Formula	Case	Method	Remark	+1/0 trap level above the valence band edge of 4H-SiC [eV]
C dangling bond (backed by three C, a C on a Si site of the top layer) with added O near the interface of SiO2 on the polar faces of 4H-SiC (model 4)	1.1 Å into the 4H-SiC from interface 1, the Si face, (0001), of 4H-SiC against SiO2	HISS	one site in one model; a lower structure may be missing; the passivant also bonds to other atoms; the defect moves or rebonds away from this site; the same calculation in HSE06 missed its lab check	1.40